First-principles data

According to r²SCAN, Cd2OSe (Pnma) has an optical absorption per unit volume of a small spherical particle in water between 400 and 700 nm of 4.6 μm²/μm³ and an optical absorption per unit volume of a small spherical particle in water between 700 and 1350 nm of 2.0 μm²/μm³.

At the r²SCAN level, Pd8Zn (I4/mmm) shows an optical absorption per unit volume of a small spherical particle in water between 400 and 700 nm of 17 μm²/μm³ and an optical absorption per unit volume of a small spherical particle in water between 700 and 1350 nm of 3.2 μm²/μm³.

At the r²SCAN level, Ag3In (I4/mmm) shows an optical absorption per unit volume of a small spherical particle in water between 400 and 700 nm of 19 μm²/μm³ and an optical absorption per unit volume of a small spherical particle in water between 700 and 1350 nm of 1.8 μm²/μm³.

At the r²SCAN level, TaNbIr6 (P4/mmm) shows an optical absorption per unit volume of a small spherical particle in water between 400 and 700 nm of 5.5 μm²/μm³ and an optical absorption per unit volume of a small spherical particle in water between 700 and 1350 nm of 3.2 μm²/μm³.